Simulation summary

CaCrGeO5 (space group C2/c) | PBE+U | enthalpy of formation -2.5 eV per atom
CSi4 (space group R3m) | DFT (PBEsol) | V/N 16 Å^3/atom
WMoTe4, sheet | DFT (PBEsol) | E_vac − E_CBM 3.8 eV
TaS2, sheet, +1% biaxial strain in its plane | DFT (PBE) | electronic DOS in a window of about ±0.2 eV centered on the Fermi energy 0.778 states/eV per atom | strain energy per atom 3.121 meV per atom | mean in-plane 2D stress (positive = tensile) 1.507 N/m
NaSnZn (space group P6₃/mmc, hexagonal) | SevenNet-0 (machine-learned potential) (remark: doubtful: it relaxed to a cell whose proportions differ from the given one's by over 8%) | GH 12.77 GPa | E_Hill 33.37 GPa | C11 69.42 GPa | C12 31.38 GPa | C13 25.30 GPa | C33 21.86 GPa
Co₂Ni₃Si₁₀ (space group I4/mmm, tetragonal), under biaxial strain of -2.25% in the (001) plane, other dimensions fixed | DFT (PBE) | electronic DOS in a window of about ±0.4 eV centered on the Fermi energy 0.155 states/eV per atom | strain energy per atom 14.86 meV per atom | mean in-plane stress (negative in compression) -8.800 GPa
wurtzite boron monophosphide | DFT (PBEsol) | εs 9; vs expt.: BP (zincblende, F-43m): static permittivity = 11 (300 K)
S₆Sn₂Ti (space group P3̄m1, trigonal) | PBE+D3(BJ) | average electron effective mass 0.97 m0